First-principles data

Within PBEsol on HSE06 geometries, a nickel-for-magnesium substitution (NiMg) in rocksalt MgO (charge +1, spin 1/2, about D4h symmetry, nucleus: Ni with 6 O at 1.94 to 2.13 Å, part of the defect and with the most spin) (remark: not checked against measurements) is found to have a CQ(⁶¹Ni) of -40.4 MHz. Mg/Nb co-doped tetragonal HfO2 (P42/nmc) with 6.25% Mg and 12.5% Nb on the cation sites (0 GPa, Hf26Nb4Mg2O64 quasirandom supercell, single configuration) was studied in r2SCAN+rVV10 (remark: the tetragonal cell is distorted, and is tetragonal only on average; the cell is held, and may deform if free), where its effective IR-active phonon frequency equals 204 cm^-1. Within harmonic transition-state theory on RPBE//rev-vdW-DF2, the elementary step Ir(cyclo[CCH2CH2CHCHCH2CH2CH])(EtCp)(ads) → Ir(EtCp)(ads) + cyclo[CCH2CH2CHCHCH2CH2CH](ads) on Ir(111) (remark: an adsorbate's ring lies on the surface, and has nearly left its metal; no saddle was found on the path) is found to have a log10 of the forward rate coefficient in s⁻¹ at 200 °C of 1.2, a log10 of the forward rate coefficient in s⁻¹ at 300 °C of 3.6 and a log10 of the forward rate coefficient in s⁻¹ at 400 °C of 5.3. Within r²SCAN, an O atom (bonded to 2 Ga and 1 Zn; 3.20 Å from the defect) (the lower in coupling of 2 such) at an O vacancy (charge 0; the missing O was bonded to 2 Ga and 1 Zn; nearest metals Zn at 1.6 Å, Ga at 1.7 Å, Ga at 1.7 Å, Ga at 3.2 Å and Ga at 3.7 Å) in amorphous Ga-Zn oxide (Ga:Zn = 5:1) (remark: such values missed their lab check; a learned potential made the glass) is found to have an oxygen-17 quadrupolar coupling C_Q of -5.87 MHz and an electric field gradient asymmetry parameter of 0.62.